Q: What does MVS give for LiCo2SbSe4 (I-42m, #121)?
A: The density of electronic states g(E) within roughly 0.2 eV on either side of the Fermi level is 0.900 states/eV per atom.

Q: What does rev-vdW-DF2 give for TiMoSeTe3 (P-6m2, #187) (lattice parameters set to NbMoSeTe3 values)?
A: The density of electronic states g(E) within roughly 0.4 eV on either side of the Fermi level is 0.531 states/eV per atom.

Task: estimate the r2SCAN result for tetragonal LaVO4 (uniaxially strained by +1% along [100]).
Answer: computed lowest direct band-gap energy E_dir 3.441 eV

Task: estimate the revPBE0 result for C5H4N2O3Se2 (P-1, #2) (under an applied pressure of 3 GPa).
Answer: computed bandgap energy 3.5 eV

Q: What does MACE-MPA-0 (machine-learned potential) give for the copper hafnium fluoride CuHfF6 (R-3, #148) (remark: without LO-TO splitting)?
A: The highest phonon wavenumber at q = 0 (without LO–TO splitting) is 608 cm-1.

Task: estimate the rVV10 result for Sc2CF2 (P-3m1) (remark: without LO-TO splitting).
Answer: highest phonon wavenumber at q = 0 (without LO–TO splitting) 634 cm-1

Task: estimate the r2SCAN result for ordered Sr0.5Ca0.5N2 (C2, #5).
Answer: shortest center-to-vertex distance in the N coordination polyhedron 1.235 Å and maximum distance from N to its first-shell neighbors 1.235 Å

Task: estimate the PBEsol result for the Co-Ni-Al compound Co2NiAl (Fm-3m, #225) (uniaxially strained by +0.8% along [111]).
Answer: density of electronic states g(E) within roughly 0.2 eV on either side of the Fermi level 0.983 states/eV per atom, mean magnitude of the group velocity on the Fermi surface 2.148 10⁵ m/s, spin polarization ratio near the Fermi energy -51.58 %, largest atomic spin magnetic moment 0.987 μB, MAE per atom (> 0 for easy axis) 0.002 meV per atom and magnetocrystalline anisotropy constant K (K > 0 for an easy axis) 0.026 MJ/m³

Task: estimate the HSE06+D3(BJ) result for CSe2 (C2/c, #15).
Answer: average volume per atom 28 A^3/atom

Q: What does HSE06+D3(BJ) give for WHf2S4Se2 (P3m1) (remark: doubtful: it includes the strain energy of another functional's geometry)?
A: The heat of formation is -1.2 eV/atom.

Task: estimate the SevenNet-l3i5 (machine-learned potential) result for the Mg-Ti-Pt compound MgTi2Pt9 (P4/mmm, #123).
Answer: single-crystal elastic constant C44 79.07 GPa, Poisson's ratio (Voigt–Reuss–Hill average) 0.351, aggregate compressional wave velocity VP 4.268 km s⁻¹, vt (polycrystal) 2.043 km s⁻¹ and Debye characteristic temperature from elastic data 274.2 K

Task: estimate the r2SCAN+D3(BJ) result for the sodium fluoride NaF5 (I4_1/amd, #141).
Answer: hole effective mass mh* harmonically averaged over directions 0.588 m0